gaseous NbCl5(NCMe)⁻, doublet, in loosely held pieces, anion of: (acetonitrile)pentachloroniobium
functional: ωB97X-D3(BJ)
Nb Hirshfeld charge: 0.57 e
least positive Hirshfeld partial charge among the chlorine atoms: -0.36 e
highest net charge on an individual chlorine atom from Hirshfeld population analysis: -0.24 e
Hirshfeld N_α − N_β for the Nb atom: 0.81
minimum Hirshfeld spin population on any Cl atom: 0.00
maximum Hirshfeld N_α − N_β on one Cl atom: 0.06

gaseous NbF5(PMe3)⁺, doublet, in loosely held pieces, cation of: pentafluoro(trimethylphosphine)niobium
functional: ωB97X-D3(BJ)
Nb Hirshfeld charge: 1.18 e
least positive Hirshfeld partial charge among the fluorine atoms: -0.28 e
highest net charge on an individual fluorine atom from Hirshfeld population analysis: -0.21 e
Hirshfeld N_α − N_β for the Nb atom: 0.00
Hirshfeld atomic spin population of each F: 0.00